According to optB88-vdW//r²SCAN+rVV10, the reaction GeH4 → GeH3* + H* (with the H going to the surface's O, opening one of the surface's Si-O bonds) on dried non-crystalline SiO2 featuring exposed, strained Si sites and free OH groups at an areal density of 1.4 nm⁻² (cell footprint 1.45 nm²) (remark: not checked against measurements; one patch of a glass that a learned potential made; the slab has a lower form) has a reaction energy from the separated reactants to the adsorbed products of -1.14 eV.
According to r²SCAN+rVV10, the reaction Si-CH3 + H2S → Si-SH + CH4 of one molecule with one Si-CH3 bond in hydrogenated amorphous silicon carbon nitride (SiCN:H) with 39 at.% H (model composition Si36N22C28H54) (one representative bond, r = 1.85 Å, attacked atom Si (neighbors H ×1, N ×2, C ×1), leaving atom C (neighbors H ×3, Si ×1, angles to the bond 110°/111°/111°)) (remark: not checked against measurements; the glass is a bond-switching model) has a pre-reaction complex (PRC) formation energy from the free gas molecule and the empty glass host of -0.46 eV.
At the RPBE on rev-vdW-DF2 geometries level, single Co atom on freestanding 1H-phase NbS2 monolayer with two S vacancies on opposite faces at nearest sites (remark: the same calculation in r2SCAN+rVV10 missed its lab check) shows a depth of the deepest binding site below the free-atom energy (positive if bound) of 4.08 eV, an ETS (through-sheet penetration, free atom = 0) of -2.54 eV, a most favorable site energy, adatom on the perfect sheet as reference of -0.39 eV and an ETS for penetration vs. adatom on the pristine sheet of 1.15 eV.
At the r²SCAN+rVV10 level, the reaction Si-C + NH3 → Si-NH2 + H-C of one molecule with one Si-C bond in hydrogenated amorphous silicon carbonitride (SiCN:H) with 21% H (modelled as Si46N32C26H28) (at one 1.9 Å bond picked as typical, with the attacked Si bonded to 2 N and 2 C, and the leaving C to 2 H and 2 Si at angles of 107°, 110° and 112° to the bond) (remark: the glass is a bond-switching model; this glass's gap and easiest reactions may be those of defects) shows a ΔZPE of reaction (vs. free molecule + bare glass) of 0.16 eV.
At the scalar-relativistic CCSD(T) level, an isolated system of one neutral silicon atom and one neutral tantalum atom (energies in the center-of-mass system, classical scattering by the repulsive branch of the lowest state identified) (remark: not checked against measurements; less sure, as one determinant describes the pair poorly) shows a momentum-transfer cross section at 100 eV of 3.95 Å², a momentum-transfer cross section at 300 eV of 2.42 Å² and a momentum-transfer cross section at 1000 eV of 1.24 Å².
At the r²SCAN+rVV10 level, the reaction HfCl4 → HfCl4 (which only trades Cl with the surface, and is left with no bond to it) on Cl-terminated Si(100)-(2×1), one Cl per surface dimer atom (cell footprint 1.18 nm²) (remark: a product has no bond to the surface, and might desorb) shows a length of the new Cl-Si bond in the product of 2.07 Å.
At the a mean-field microkinetic model on rev-vdW-DF2 (worse than guessing on published processes) level, thermal ALD growth of CoAl (CoH(PF3)4 → AlH3(N(CH3)3)) on CoAl(110) with mixed Al/Co termination (doses: 10 Pa for 2 s then 100 Pa for 10 s, with 5 s purges) (remark: this model missed its lab check; growth from the precursor alone may be false; the cycles deposit an excess of the co-reactant's metal, with solid Al4C3 favoured; the co-reactant alone keeps depositing its own metal) shows a net number of Al atoms deposited per unit area per cycle at 100 °C of 590000 atoms/nm² and a net number of Co atoms deposited per unit area per cycle at 100 °C of 0.00 atoms/nm².
According to LDA on r²SCAN+rVV10 geometries, an MFM capacitor of tetragonal (P4mm) BaTiO3 (001) with its TiN(001) top and bottom electrodes shorted (17 cation planes thick, ending in TiO2, rock-salt TiN strained to fit the film, abrupt single-domain model) (remark: the same calculation in r2SCAN+rVV10 missed its lab check; the electrode is strained by up to 6.1%; carriers spilled into the film in r2SCAN+rVV10, so barriers and fields reflect a pinned band edge, not the interface; includes any change in the interface's bonding) has an n-type Schottky barrier for P away from the electrode relative to P toward it of 0.18 eV.
According to r²SCAN, slip by 1/2[1-10] on (111) in TaC in Fm-3m (remark: not checked against measurements) has an unstable stacking-fault energy, relaxed only along the normal of 2632 mJ/m², a position of the unstable stacking fault as a fraction of the slip vector (normal relaxation only) of 0.5 and an ideal shear strength (atoms relaxed only normal to the slip plane) of 35.00 GPa.
According to B3LYP-D4/C-PCM with no outer waters, aqueous [RuO2F(OH)2]⁻ (trigonal bipyramidal, singlet) (remark: a closed shell was kept, though an open one is lower) has an internuclear distance between the most positively charged H and the O bonded to it of 0.976 Å, a zero-point energy correction of 93.1 kJ mol⁻¹ and a coordination number of ruthenium of 5.
At the r²SCAN level, GaN:P (wurtzite, 4.17% of anion sites substituted) (no applied stress or strain, Ga48P2N46 cell, mono-domain) (remark: not checked against measurements) shows a C11 of 346 GPa, a C12 of 126 GPa, a C13 of 90 GPa, a C33 of 384 GPa and a C44 of 94 GPa.
According to DD-r²SCAN, the H_i–Si_Ga pair in gallium(III) phosphide (most stable geometry for each charge state) (remark: not checked against measurements) has a relaxation volume in charge state 0 of -1.6 Å3, a slope of the defect formation energy versus biaxial strain in the (001) plane (tensile positive) for charge state 0 of 10 meV/%, a dE_f/dε for uniaxial stress ∥ [110] (ε > 0 in tension, q = 0, min. over orientations) of -4 meV/% and a dE_f/dε for uniaxial stress ∥ [110] (ε > 0 in tension, q = 0, max. over orientations) of 14 meV/%.
At the HSE06 on r²SCAN geometries level, a Ga atom (neighbours O at 1.83, 1.83 and 1.86 Å; H at 1.64 Å; nearest metal Zn at 3.09 Å; 1.64 Å from the defect) at an O vacancy holding two H (charge +2; as one H on metal and a hydroxyl; the missing O was bonded to 1 Ga and 2 Zn; nearest metals Ga at 2.1 Å, Zn at 2.2 Å, Zn at 2.5 Å, Zn at 3.3 Å and Ga at 3.9 Å) in a-InGaZnO4 at a low density of 5.53 g/cm³ (remark: such values missed their lab check; a learned potential made the glass) shows a gallium-71 quadrupolar coupling C_Q of -12.9 MHz and an electric-field-gradient (EFG) asymmetry η of 0.38.
At the HSE06 + Boltzmann transport with a constant mean free path level, MoSi2-type Ti2Zn (crystal structure from r2SCAN) (remark: the same calculation in r2SCAN missed its lab check) shows an ordinary RH (B ∥ a, B → 0, 295 K) of -0.646 ×10⁻¹⁰ m³/C, an ordinary part of the weak-field Hall coefficient at 295 K for H//c (RH < 0 if electron-like) of -0.483 ×10⁻¹⁰ m³/C and a low-field ordinary Hall constant at 295 K, averaged over field directions (positive if hole-like) of -0.591 ×10⁻¹⁰ m³/C.
According to r²SCAN + a Boltzmann size-effect model, LuNi2Ge2 in I4/mmm, #139 ((110)-oriented single crystal, current direction [1-11], completely diffuse boundary scattering at the surfaces) (remark: not checked against measurements; its bulk resistivity comes from a calculation that missed its lab check) has a resistivity of a 5 nm wide square wire at 295 K of 37.3 μΩ·cm, a resistivity of a 10 nm wide square wire at 295 K of 28.0 μΩ·cm and a resistivity of a 20 nm wide square wire at 295 K of 23.5 μΩ·cm.
According to optB88-vdW//rev-vdW-DF2, the reaction Mo((CH3)3CNH)(NH3)* → Mo((CH3)3CNH2)(NH2)* on Mo/N-terminated β-Mo2N(001) (remark: the same calculation in rev-vdW-DF2 missed its lab check; the program warned about an electronic state; further bonds break past the saddle) has an energy barrier for the surface reaction from the adsorbed initial state of 1.19 eV.